First-principles data

Calculations on Cr9FeB6 (I4/m) with r2SCAN yield a field gradient Vzz (Fe) of 3.86 ×10²¹ V/m² and a field gradient's asymmetry (Fe) of 0.00.
Calculations on CrFe14Ge (Cmmm) with r2SCAN yield a field gradient Vzz (Cr) of -1.27 ×10²¹ V/m², a field gradient's asymmetry (Cr) of 0.22, a quadrupole coupling size (Cr) of 4.59 MHz, a highest NQR line (Cr) of 2.32 MHz, a field gradient Vzz (Ge) of 1.25 ×10²¹ V/m² and a field gradient's asymmetry (Ge) of 0.46.